First-principles data

Q: What does r2SCAN+rVV10 give for TlNaTeCl6 [No. 149]?
A: The density is 3.42 g/cm3, the energy above the convex hull of competing phases is 38 meV per atom and the cohesion energy is 2.72 eV atom⁻¹.

Task: estimate the r2SCAN meta-GGA result for Ni2CeB2 [No. 139].
Answer: density 7.35 g/cm3, energy above the convex hull of competing phases 111 meV per atom, cohesion energy 5.53 eV atom⁻¹ and DOS(EF) 0.82 per eV per atom

Task: estimate the r2SCAN+rVV10 result for PdK2Cl4 [No. 12].
Answer: density 2.82 g/cm3, energy above the convex hull of competing phases 29 meV per atom and cohesion energy 3.28 eV atom⁻¹
Experiment gives PdK2Cl4 (P4/mmm) a density of 2.67 g/cm³ (flotation).

Task: estimate the r2SCAN+rVV10 result for Be9B2C2 [No. 123].
Answer: density 2.29 g/cm3, energy above the convex hull of competing phases 168 meV per atom, cohesion energy 4.84 eV atom⁻¹ and DOS(EF) 0.05 per eV per atom

Q: What does r2SCAN+U give for VMgLiF7 [No. 5]?
A: The density is 3.24 g/cm3 and the energy above the convex hull of competing phases is 25 meV per atom.

Q: What does r2SCAN+U give for spinel Mn2CoO4?
A: The density is 5.07 g/cm3 and the energy above the convex hull of competing phases is -29 meV per atom.

Q: What does DFT (PBEsol) give for ReMg4N5 [No. 2]?
A: The density is 4.57 g/cm3.

Task: estimate the r2SCAN+U result for Fe5CoO8 [No. 53].
Answer: density 5.19 g/cm3 and energy above the convex hull of competing phases -2 meV per atom

Q: What does r2SCAN meta-GGA give for Mg2Sr [No. 227]?
A: The density is 2.40 g/cm3, the energy above the convex hull of competing phases is -38 meV per atom, the cohesion energy is 1.85 eV atom⁻¹ and the DOS(EF) is 0.79 per eV per atom.

Task: estimate the r2SCAN meta-GGA result for VOBr [No. 59].
Answer: density 4.36 g/cm3, energy above the convex hull of competing phases 10 meV per atom and cohesion energy 4.94 eV atom⁻¹
Experimentally, VOBr (Pmmn) has a density of 4.53 g/cm³ (X-ray density).

Q: What does r2SCAN+U+rVV10 give for Fe2OBr4 [No. 12]?
A: The density is 3.67 g/cm3 and the energy above the convex hull of competing phases is 139 meV per atom.

Q: What does r2SCAN meta-GGA give for ScMnBi2 [Pnnm]?
A: The density is 8.14 g/cm3, the energy above the convex hull of competing phases is 54 meV per atom, the cohesion energy is 3.35 eV atom⁻¹ and the DOS(EF) is 0.29 per eV per atom.

Task: estimate the r2SCAN meta-GGA result for Zr2Na5F13 [No. 12].
Answer: density 3.42 g/cm3, energy above the convex hull of competing phases -13 meV per atom and cohesion energy 5.00 eV atom⁻¹

Task: estimate the r2SCAN meta-GGA result for β-NaBH4 [No. 137].
Answer: density 1.17 g/cm3 and cohesion energy 3.15 eV atom⁻¹
In experiments on NaBH4 (phase not stated), the density is 1.07 g/cm³ (298 K, cubic crystals).

Q: What does DFT (PBE) give for In3MgEu [No. 119]?
A: The density is 6.23 g/cm3, the energy above the convex hull of competing phases is 35 meV per atom, the cohesion energy is 2.38 eV atom⁻¹ and the DOS(EF) is 0.32 per eV per atom.

Q: What does r2SCAN meta-GGA give for VNaH4 [No. 99]?
A: The density is 2.57 g/cm3, the energy above the convex hull of competing phases is 42 meV per atom, the cohesion energy is 2.71 eV atom⁻¹ and the DOS(EF) is 0.05 per eV per atom.

Task: estimate the r2SCAN+rVV10 result for SrLi2Te2 [No. 164].
Answer: density 4.16 g/cm3, energy above the convex hull of competing phases 4 meV per atom and cohesion energy 3.56 eV atom⁻¹

Task: estimate the r2SCAN+rVV10 result for tetragonal AuCsBr3 perovskite [No. 139].
Answer: density 5.69 g/cm3, energy above the convex hull of competing phases -47 meV per atom and cohesion energy 2.83 eV atom⁻¹

Q: What does r2SCAN+U+rVV10 give for CrNa2Cl4 [No. 14]?
A: The density is 2.59 g/cm3 and the energy above the convex hull of competing phases is 3 meV per atom.

Task: estimate the DFT (PBE) result for CaSeO3 [P213].
Answer: density 3.64 g/cm3, energy above the convex hull of competing phases 20 meV per atom and cohesion energy 4.64 eV atom⁻¹

Q: What does r2SCAN+rVV10 give for Cs2Nb3Tc3S6 [Pm]?
A: The density is 5.16 g/cm3 and the cohesion energy is 5.39 eV atom⁻¹.

Q: What does r2SCAN meta-GGA give for Cu2LaNaP2 [No. 164]?
A: The density is 5.09 g/cm3, the energy above the convex hull of competing phases is -12 meV per atom, the cohesion energy is 4.09 eV atom⁻¹ and the DOS(EF) is 0.11 per eV per atom.

Q: What does r2SCAN+rVV10 give for FeBr3 [No. 148]?
A: The density is 4.52 g/cm3, the energy above the convex hull of competing phases is -46 meV per atom and the cohesion energy is 3.02 eV atom⁻¹.
In experiments on it, the density is 4.5 g/cm³ (hexagonal) and the cohesive energy is 2.64 eV per atom (heats of formation).

Task: estimate the r2SCAN meta-GGA result for Sr2BC3N3 [No. 8].
Answer: density 2.99 g/cm3, energy above the convex hull of competing phases 449 meV per atom and cohesion energy 5.63 eV atom⁻¹